r2SCAN+rVV10 run on PtSnS2Se2 [Pm] finished: mean layer spacing = 5.688 Å
PBE+D3(BJ) run on MoSeS [Pm] finished: mean layer spacing = 6.178 Å
PBE+D3(BJ) run on Mo2S3Se [Cm] finished: mean layer spacing = 6.134 Å
PBE+D3(BJ) run on Bi2Sb2Se3Te3 [Cm] finished: mean layer spacing = 9.735 Å
r2SCAN+D3(BJ) run on HfWSe4 [Cm] finished: mean layer spacing = 6.447 Å
PBE+D3(BJ) run on Sb2S3 [C2/m] finished: mean layer spacing = 8.964 Å
PBE+D3(BJ) run on TiSnS4 [P2/m] finished: mean layer spacing = 5.583 Å
PBE+D3(BJ) run on SnGeSSe3 [Cm] finished: mean layer spacing = 5.875 Å
PBE+D3(BJ) run on GaIn3Se4 [Cm] finished: mean layer spacing = 8.232 Å
PBE+D3(BJ) run on W2S3Se [Cm] finished: mean layer spacing = 6.150 Å
PBE+D3(BJ) run on TiHf2Se6 [C2/m] finished: mean layer spacing = 6.003 Å
PBE+D3(BJ) run on SnHfS3Se [Cm] finished: mean layer spacing = 5.857 Å
PBE+D3(BJ) run on SnNbS2Se2 [Pm] finished: mean layer spacing = 5.792 Å
PBE+D3(BJ) run on Hf2P3I3 [Pm] finished: mean layer spacing = 9.019 Å
PBE+D3(BJ) run on WSeS [C2/m] finished: mean layer spacing = 6.284 Å